Computed values

compound, symmetry, theory, mean density of states in a window of roughly ±0.4 eV centred on E_F [states/eV per atom]
Pt3SSe2Te3, "Cm, no. 8", MS2, 0.295